| Formula | Symmetry | System | Theory | Remark | Result |
|---|---|---|---|---|---|
| GaSBr | - | two-dimensional (2D) nanosheet, isotropic in-plane strain of -0.5% | PBE0@PBE | - | calculated smallest direct gap 3.171 eV |
| rhombohedral SnPbSc₂O₆ | R3̄ | - | MACE-MPA-0 (machine-learned potential) | - | energy of formation -2.51 eV/atom |
| monoclinic TaTiNb₂O₈ | Cm | - | DFT (PBEsol) | - | mean distance from the Ta site to its 6 nearest neighbours 2.018 Å |
| cubic ZrC | - | +2.4% equibiaxial strain in (110), other strain components zero | PW91 | - | density of states within about 0.2 eV of the Fermi level 0.158 states/eV per atom; mean Fermi velocity 5.445 10⁵ m/s |
| Be15Zr6Ni8 | Fm-3m | - | DFT (PBE) | - | net moment 0.00 μB/atom |
| hexagonal ordered CsZnCl₁.₅Br₁.₅ | P6̄m2 | biaxially strained by +2.4% in the (101̄0) plane | DFT (PBE) | - | lattice constant c 6.499 Å; density 3.729 g/cm³; mean distance to the nearest neighbour 2.808 Å; shortest distance from Zn to its first shell of neighbours 2.497 Å; longest distance from Zn to its first shell of neighbours 2.674 Å; strain normal to the (10-10) plane -1.356 % |
| trigonal NiPtCo | P3m1 | - | r²SCAN+rVV10 | - | density of states within about 0.2 eV of the Fermi level 0.977 states/eV per atom; mean Fermi velocity 3.794 10⁵ m/s; spin polarisation near the Fermi level -69.20 %; largest spin moment on one atom 2.013 μB |
| rhombohedral Li₂PTaO₆ | R3 | - | MACE-MPA-0+D3(BJ) (machine-learned potential) | - | shear modulus (Hill average) 52.67 GPa; Young's modulus (Hill average) 133.5 GPa; elastic constant C11 279.4 GPa; elastic constant C12 126.6 GPa; elastic constant C13 14.66 GPa; elastic constant C33 118.6 GPa |
| monoclinic ordered Sn₀.₂₅Ge₀.₂₅Si₀.₅O₂ | C2 | -1% uniaxial strain parallel to [100] | SevenNet-l3i5 (machine-learned potential) | - | energy relative to the unstrained cell 0.160 meV/atom; uniaxial stress, positive in tension -0.306 GPa |
| trigonal Zn₂MgSSe₂ | P3̄m1 | - | DFT-LDA | - | volume 17.5 Å³/atom |
| cubic PbHfSr₂O₆ | Fm3̄m | - | r2SCAN meta-GGA | doubtful | mean electron mass 0.34 m_e |
| tetragonal MoSiC₂ | P4̄m2 | - | WC | - | density of states at the Fermi level 0.678 states/eV per atom; mean Fermi velocity 3.971 10⁵ m/s |